At the OFR2 level, NiTeSe (P3m1) (on the lattice of PdTeSe) shows a computed band gap of 0.00 eV.